Calculated properties

formula	system	theory	remark	reaction energy from separated reactants to product [eV]
Si(100)-(2×1) fully covered by NH$_{2}$–Si–Si–H dimers, all oriented the same way within the row	etch step (*Si)2(*SiH)Si(NH2) + HBr(g) → (*Si)2SiBr(NH2) + *SiH2 (HBr breaking the Si-Si dimer bond), 1.18 nm² supercell	rev-vdW-DF2//r2SCAN+rVV10	not checked against measurements	-1.03